We ran r2SCAN meta-GGA on cubic Ir1 P1 S1 (space group P2₁3) and found that its zz component of the Ir electric-field-gradient tensor in its principal axis system is -5.56 ×10²¹ V/m², its ηQ(Ir) is 0.00, its modulus of the iridium nuclear quadrupole coupling e²Qq/h is 110 MHz and its Ir NQR frequency ν_NQR (highest line) is 54.8 MHz.

We ran r²SCAN+rVV10 on monoclinic Au2 Cl6 Ru1 (space group C2/c) and found that its zz component of the Au electric-field-gradient tensor in its principal axis system is -29.1 ×10²¹ V/m², its ηQ(Au) is 0.25, its modulus of the gold nuclear quadrupole coupling e²Qq/h is 385 MHz and its Au NQR frequency ν_NQR (highest line) is 194 MHz.

We ran r2SCAN meta-GGA on orthorhombic Au5 Pt1 (space group Cmmm) and found that its zz component of the Pt electric-field-gradient tensor in its principal axis system is -4.07 ×10²¹ V/m² and its ηQ(Pt) is 0.26.

When monoclinic Au2 Pd3 Ti4 (space group C2/m) is calculated with r2SCAN meta-GGA, the zz component of the Au electric-field-gradient tensor in its principal axis system is -5.34 ×10²¹ V/m², the ηQ(Au) is 0.37, the modulus of the gold nuclear quadrupole coupling e²Qq/h is 70.6 MHz and the Au NQR frequency ν_NQR (highest line) is 36.1 MHz.

When tetragonal Au1 Ga5 Mg1 (space group P4/mmm) is calculated with r2SCAN meta-GGA, the zz component of the Au electric-field-gradient tensor in its principal axis system is 6.52 ×10²¹ V/m² and the ηQ(Au) is 0.00.

We ran r2SCAN meta-GGA on orthorhombic Au1 Pt2 Ti1 (space group Pmmn) and found that its zz component of the Au electric-field-gradient tensor in its principal axis system is 15.3 ×10²¹ V/m², its ηQ(Au) is 0.31, its modulus of the gold nuclear quadrupole coupling e²Qq/h is 202 MHz and its Au NQR frequency ν_NQR (highest line) is 102 MHz.

When cubic Gd3 Ge13 Os4 (space group Pm3̄n) is calculated with r2SCAN meta-GGA, the zz component of the Os electric-field-gradient tensor in its principal axis system is 4.71 ×10²¹ V/m² and the ηQ(Os) is 0.00.

We ran r2SCAN meta-GGA on Rb3IrO4 (space group I4/mmm) and found that its zz component of the Ir electric-field-gradient tensor in its principal axis system is 26.8 ×10²¹ V/m², its ηQ(Ir) is 0.00, its modulus of the iridium nuclear quadrupole coupling e²Qq/h is 528 MHz, its Ir NQR frequency ν_NQR (highest line) is 264 MHz and its ηQ(O) is 0.14.

We ran r²SCAN+rVV10 on monoclinic Au1 Se4 Sn2 (space group Cc) and found that its zz component of the Au electric-field-gradient tensor in its principal axis system is -31.1 ×10²¹ V/m², its ηQ(Au) is 0.09, its modulus of the gold nuclear quadrupole coupling e²Qq/h is 411 MHz and its Au NQR frequency ν_NQR (highest line) is 206 MHz.

When rhombohedral Ni3 Pt1 Rh3 (space group R3̄) is calculated with r2SCAN meta-GGA, the zz component of the Pt electric-field-gradient tensor in its principal axis system is -3.08 ×10²¹ V/m² and the ηQ(Pt) is 0.00.

We ran r2SCAN meta-GGA on tetragonal Pt1 Zr4 (space group I4/m) and found that its zz component of the Pt electric-field-gradient tensor in its principal axis system is 12.8 ×10²¹ V/m² and its ηQ(Pt) is 0.00.

When monoclinic Ca8 Pt2 Si1 (space group Cm) is calculated with r2SCAN meta-GGA, the zz component of the Pt electric-field-gradient tensor in its principal axis system is -13.7 ×10²¹ V/m² and the ηQ(Pt) is 0.41.